Calculated properties

HfO2 [Pca21], C on O's site next to interstitial H, charge 0, spin 1/2, on the O site with 3 Hf at a mean 2.10 Å, about C1 symmetry, nucleus: Hf with 6 O at 2.04 to 2.22 Å, 1 C at 2.29 Å and 1 H at 2.47 Å, 2.29 Å from the atom with the most spin by r2SCAN on HSE06 geometries (remark: this charge is never the stable one; the electron may be partly the host's own; the isotropic part lacks core polarization) → isotropic hyperfine coupling constant of ¹⁷⁷Hf 110 MHz, ¹⁷⁷Hf anisotropic hyperfine parameter b (A∥ = a + 2b) 14.4 MHz